Simulation summary

At the SCAN+rVV10 level, monoclinic Cs₄ZnCdSb₂H₂ in Pm shows a calculated E_g (direct) of 1.407 eV.

At the MS-B86bl level, rhombohedral Mg₃CdSnO₆ in R3m shows a density of states within about 0.4 eV of the Fermi energy of 0.277 states/eV per atom.

According to MS-B86bl, rhombohedral Sc₂Rh₄ZnPb in R3̄m has a calculated band gap of 0.00 eV.

At the optPBE-vdW level, orthorhombic Mn₄C₃O in Cmmm shows a density of states within about 0.2 eV of the Fermi energy of 0.568 states/eV per atom, a spin polarisation in the vicinity of the Fermi level of -2.07 % and a largest on-site spin moment of 2.783 Bohr magnetons.

At the DFT-r2SCAN level, orthorhombic Nb₃FeCu in Fmmm (-2.25% biaxial strain parallel to (001)) shows a density of states within about 0.2 eV of the Fermi energy of 1.082 states/eV per atom, an energy difference ΔE with respect to the unstrained lattice of 8.820 meV per atom and a ⟨σ_∥⟩ (tension positive) of -3.669 GPa.

According to EAM (force field), tetragonal Zr₄CoNi in I422 has a bulk modulus B of 126 GPa.

At the EAM (force field) level, tetragonal FePt₆Ag in P4/mmm shows a Hill shear modulus of 68.62 GPa, a modulus of elasticity (Hill average) of 189.4 GPa, a single-crystal elastic constant C11 of 336.3 GPa, a single-crystal elastic constant C12 of 239.5 GPa, a single-crystal elastic constant C13 of 229.2 GPa and a single-crystal elastic constant C33 of 301.6 GPa.

At the DFT-r2SCAN level, orthorhombic Co₇AgCuSn₃ in Imm2 shows a density of states within about 0.4 eV of the Fermi energy of 0.680 states/eV per atom, a spin polarisation in the vicinity of the Fermi level of -55.68 % and a largest on-site spin moment of 2.192 Bohr magnetons.

At the DFT-PBEsol level, monoclinic CaMgSc₈Cd₂Zn₄ in P2/m shows a V/N of 20.6 Å³ per atom.

According to DFT-PBEsol, monoclinic Cu₂WSe₅ in C2/m has a ΔE_f of 0.00 eV per atom.

At the DFT-r2SCAN level, trigonal Ca₂YS₃ in P3̄m1 shows a bulk modulus B of 73 GPa.

According to DFT-HSE06, orthorhombic BaZn₂Si in Cmcm has a ΔE_f of -0.22 eV per atom.